With CCSD(T)-corrected RPA+rSE//r2SCAN+rVV10, we obtain for aniline adsorbed on Si(100)-(2×1), with one OH and one H on each dimer, and every OH on the same side of the row (associative (non-dissociative) adsorption at 0.85 nm⁻²) (remark: not checked against measurements) an E_slab+ads − E_slab − E_ads,free of -0.75 eV.
With vdW-DF2, we obtain for iPrOH adsorbed on Ru(0001), with a full layer of H in fcc hollows (coverage 0.99 per nm², intact) (remark: not checked against measurements) an E_slab+ads − E_slab − E_ads,free of -0.33 eV.
With rev-vdW-DF2//r2SCAN+rVV10, we obtain for SiMe4 adsorbed on a free monolayer of h-BN (coverage 0.74 per nm², intact) (remark: not checked against measurements) an E_slab+ads − E_slab − E_ads,free of -0.31 eV.
Calculations on TiCp2Cl2 adsorbed on hydroxylated α-Al2O3(0001), with 15.3 bridging OH per nm² (associative (non-dissociative) adsorption at 0.73 nm⁻²) with rev-vdW-DF2//r2SCAN+rVV10 (remark: not checked against measurements) yield an E_slab+ads − E_slab − E_ads,free of -0.88 eV.
Calculations on RuCp2 adsorbed on amorphous HfO2 with 6.7 F per nm² (coverage 0.84 per nm², intact) with HSE06-D3//r2SCAN+rVV10 (remark: not checked against measurements; one small patch, and a learned potential made the glass; the surface is metastable, as it has a lower form) yield an E_slab+ads − E_slab − E_ads,free of -1.27 eV.
Calculations on H2O adsorbed on α-cristobalite SiO2(101) with 4.9 F per nm² (coverage 0.61 per nm², intact) with rev-vdW-DF2//r2SCAN+rVV10 (remark: not checked against measurements) yield an E_slab+ads − E_slab − E_ads,free of -0.26 eV.
With RPBE//rev-vdW-DF2, we obtain for MoOCl3 on the Mo/Si-terminated (110) surface of tetragonal MoSi2 (remark: the same calculation in rev-vdW-DF2 missed its lab check) a chemisorption or physisorption energy (negative if bound) of -2.73 eV and a formation energy relative to Mo(s), HCl(g), H2O(g) and H2(g) of -3.37 eV.
Calculations on CpH adsorbed on Si-terminated PtSi(011) (axes b < a < c) with rev-vdW-DF2 (remark: this method missed its lab check) yield a chemisorption or physisorption energy (negative if bound) of -2.18 eV and a formation energy ΔEf with respect to gaseous CH4 and H2 of 3.82 eV.
Calculations on CH3CHCHC(CH3)O* on Al-terminated θ-CuAl2(001) with rev-vdW-DF2 (remark: this method missed its lab check) yield a chemisorption or physisorption energy (negative if bound) of -2.37 eV and a formation energy (gas-phase references: CH4, H2O, H2) of 3.03 eV.
Calculations on I2 adsorbed on the Ni/Si-terminated NiSi(111) surface with RPBE//rev-vdW-DF2 (remark: the same calculation in rev-vdW-DF2 missed its lab check; some starts fell apart, so it may be short-lived) yield a chemisorption or physisorption energy (negative if bound) of -0.50 eV and a formation energy ΔEf with respect to gaseous HI and H2 of -0.43 eV.
With optB88-vdW//rev-vdW-DF2, we obtain for SiHCl3 on Mo(110) (remark: the same calculation in rev-vdW-DF2 missed its lab check; some starts fell apart, so it may be short-lived) a chemisorption or physisorption energy (negative if bound) of -0.66 eV and a formation energy (gas-phase references: HCl, SiH4, H2) of -3.16 eV.
With ωB97M-V//r2SCAN+rVV10, we obtain for SiH2Cl2(ads) on bare monoclinic-phase ZrO2(-111) (associative (non-dissociative) adsorption at 0.75 nm⁻²) (remark: not checked against measurements; at best metastable, as a reacted form is lower in r2SCAN+rVV10) an E_slab+ads − E_slab − E_ads,free of -1.60 eV.
With vdW-DF2, we obtain for Hf(NMe2)4 adsorbed on bare θ-TaN(0001), ending in Ta (coverage 1.12 per nm², intact) (remark: the same calculation in r2SCAN+rVV10 missed its lab check; the surface is metastable, as it has a lower form; at best metastable, as a reacted form is lower in r2SCAN+rVV10) an E_slab+ads − E_slab − E_ads,free of -2.08 eV.
Calculations on O2 on the (101) face of fluorinated anatase TiO2 with 5.2 terminal F and 5.2 bridging F per nm² (associative (non-dissociative) adsorption at 0.86 nm⁻²) with r2SCAN+rVV10 (remark: not checked against measurements) yield an E_slab+ads − E_slab − E_ads,free of -0.15 eV.
With ωB97M-V//r2SCAN+rVV10, we obtain for adsorbed H2O2 on the Si0.5Ge0.5(100)-2×1 surface with singly H-terminated dimers (one H per dimer atom) (associative (non-dissociative) adsorption at 0.82 nm⁻²) (remark: not checked against measurements; one random arrangement of the alloy; at best metastable, as a reacted form is lower in r2SCAN+rVV10) an E_slab+ads − E_slab − E_ads,free of -0.31 eV.
With rev-vdW-DF2, we obtain for CH3 on Ni(111) (remark: this method missed its lab check) a chemisorption or physisorption energy (negative if bound) of -2.19 eV and a formation energy ΔEf with respect to gaseous CH4 and H2 of 0.27 eV.
With ωB97M-V//r2SCAN+rVV10, we obtain for AlCl3/AlN(10-10) with Al–F capping on every top Al and N–H capping on every top N (associative (non-dissociative) adsorption at 1.08 nm⁻²) (remark: not checked against measurements; counts from the monomer, though the vapour can be largely dimers) an E_slab+ads − E_slab − E_ads,free of -1.41 eV.
With RPBE//rev-vdW-DF2, we obtain for SiI3CH3 adsorbed on C49 TiSi2(021) with Si termination (a < c < b setting) (remark: the same calculation in rev-vdW-DF2 missed its lab check) a chemisorption or physisorption energy (negative if bound) of 0.37 eV and an E_f (vs. CH4(g), SiH4(g), HI(g), H2(g)) of -1.21 eV.
Calculations on Si2Cl6 adsorbed on the Co/Si-terminated CoSi(100) surface with rev-vdW-DF2 (remark: this method missed its lab check; some starts fell apart, so it may be short-lived) yield a chemisorption or physisorption energy (negative if bound) of -1.74 eV and a formation energy (gas-phase references: HCl, SiH4, H2) of -6.49 eV.
Calculations on benzene adsorbed on W(110), with half a layer of O in threefold hollows (2×1) (associative (non-dissociative) adsorption at 0.88 nm⁻²) with vdW-DF2 (remark: not checked against measurements) yield an E_slab+ads − E_slab − E_ads,free of -0.53 eV.
Calculations on CO2 adsorbed on Co/Si-terminated CoSi2(110) with optB88-vdW//rev-vdW-DF2 (remark: the same calculation in rev-vdW-DF2 missed its lab check) yield a chemisorption or physisorption energy (negative if bound) of -0.64 eV and a formation energy (gas-phase references: H2O, CH4, H2) of 1.23 eV.
Calculations on AlMe2Cl adsorbed on fluorinated wurtzite ZnO(0001), with 5.6 bridging F per nm² (associative (non-dissociative) adsorption at 0.92 nm⁻²) with r2SCAN+rVV10 (remark: not checked against measurements; the slab has an unscreened polarization field; counts from the monomer, though the vapour can be largely dimers; at best metastable, as a reacted form is lower in r2SCAN+rVV10; a bond of the surface opens) yield an E_slab+ads − E_slab − E_ads,free of -2.56 eV.
With vdW-DF2, we obtain for butanal adsorbed on bare β-Mo2N(001) (associative (non-dissociative) adsorption at 0.69 nm⁻²) (remark: the same calculation in r2SCAN+rVV10 missed its lab check; the surface is metastable, as it has a lower form) an E_slab+ads − E_slab − E_ads,free of -1.37 eV.
With optB88-vdW//rev-vdW-DF2, we obtain for Al(EtCp) adsorbed on Al/Co-terminated CoAl(110) (remark: the same calculation in rev-vdW-DF2 missed its lab check) a chemisorption or physisorption energy (negative if bound) of -3.17 eV and a formation energy relative to Al(s), CH4(g) and H2(g) of 4.55 eV.